Calculated properties

According to HSE, WCo3AlCu (I4/mmm) (remark: doubtful: it relaxed to a cell whose proportions differ from the given one's by over 8%) has a DOS within ~0.4 eV of E<sub>F</sub> of 0.348 states/eV per atom, a spin polarisation near the Fermi level of -9.74 % and a maximum site-projected spin moment of 1.826 Bohr magnetons.
According to MACE-MPA-0 (machine-learned potential), tetragonal AlNi<sub>2</sub>Mg (P4/mmm, no. 123) (+0.75% uniaxial strain along [110]) (remark: without LO-TO splitting) has an ω<sub>max</sub>(Γ) of 301 cm^-1.